Computed values

As measured, As2SiZn (I-42d) has a band gap of 1.74 eV (chalcopyrite, 298 K, pseudodirect). Within RS-DDH, chalcopyrite As2SiZn is found to have a computed maximum bandgap in the neighbourhood of the Fermi energy of 1.568 eV and a computed E_gap (HOMO-LUMO) of 1.568 eV.
Within r2SCAN+D3(BJ)-ATM, AlF5V (Immm) is found to have a maximum local spin moment of 2.413 Bohr magnetons.
AsCuLiRb (P21/m) was studied in TASK, where its CBM effective mass equals 0.38 m_0.
Within HSE06 hybrid DFT, Ga2N3Sc (Cmc21) is found to have a computed direct band gap of 3.717 eV.
Carbon-site germanium in C2CuRb (P42/mmc) (substituted fraction x = 1/16) was studied in r2SCAN+rVV10, where its substitutional energy equals 2.14 eV.
Within r2SCAN meta-GGA, a (11-20) film of Rb4BeP2 (about 9 Å thick (on the ordered crystal's own axes), with Sn for the outermost Be) is found to have an EA of 2.29 eV.
Sulfur-site selenium (4-fold site) in Rh3S8 (R-3) (substituted fraction x = 1/24) was studied in DFT (PBEsol), where its substitutional energy equals 0.28 eV.
Within r2SCAN meta-GGA, InPd6Zr (P4/mmm) is found to have a volume of 16.0 Å^3/atom.
Neutral fluorine at an interstitial site in Hf4Se10Ta (P-3m1) (supercell size: 45 atoms) was studied in r2SCAN+D3(BJ)-ATM, where its N(E) within ~0.4 eV of E_F equals 0.218 states/eV per atom.
Within r2SCAN+rVV10, CdPbSe2 (R3m) is found to have a computed maximum bandgap in the neighbourhood of the Fermi energy of 1.331 eV and a computed E_gap (HOMO-LUMO) of 1.331 eV.
Within DFT (PBEsol), the (11-20) surface of Si3CGe2 (P3m1) (7.3 Å film) is found to have a N(E) within ~0.2 eV of E_F of 0.246 states/eV per atom.
Within HSE12, a nanosheet of Br2HfS2 (C2/m) (2-layer) is found to have an EA of 3.91 eV.